First-principles data

When TaV2Ru (space group F-43m) is calculated with r²SCAN, the mean density of states in a window of roughly ±0.2 eV centred on EF is 0.641 states/eV per atom and the ⟨vF⟩ is 4.430 10⁵ m/s.
When a sheet of MgPbBr4 (space group P2/m) (2 layers) is calculated with HSE06+D3, the ionization potential is 7.2 eV.
We ran r2SCAN+D3(BJ) on a neutral Al-on-As antisite (site 1 of 3) in GaAl6P4As3 (space group R3m) (42-atom cell, from the pure elements) (remark: doubtful: it includes the strain energy of another functional's geometry) and found that its defect formation enthalpy ΔHf is 4.3 eV.
We ran HSEsol on a (100) slab of BaRuIrAs2 (~8 Å thick, outermost Ru replaced by Cu) and found that its workfunction is 3.6 eV.
We ran r²SCAN on a germanium atom occupying a phosphorus lattice site (Ge_P) in NaScP2S6 (space group Fdd2) (x_Ge = 25%) (remark: doubtful) and found that its M_tot per cell is 0.333 Bohr magnetons and its largest local magnetic moment (spin contribution) is 0.053 Bohr magnetons.
We ran GGA-PBEsol on a (100) slab of Pt2Au (space group I4/mmm) (slab thickness = 5.6 Å) and found that its surface energy is 2.0 J m-2.
When a neutral vacancy on the hafnium sublattice (V_Hf) in ordered Hf0.5Zr0.5O2 (space group I4_1md) (24-atom supercell) is calculated with EV93, the M_tot per cell is 4 Bohr magnetons and the largest local magnetic moment (spin contribution) is 0.641 Bohr magnetons.
We ran r²SCAN on a neutral Y vacancy (site 3 of 3) in SrY3Zn4 (space group P4/mmm) (32-atom cell) and found that its mean outward relaxation of the nearest neighbours around the defect is -0.352 angstrom and its maximum displacement of a host atom from its unrelaxed position is 0.771 angstrom.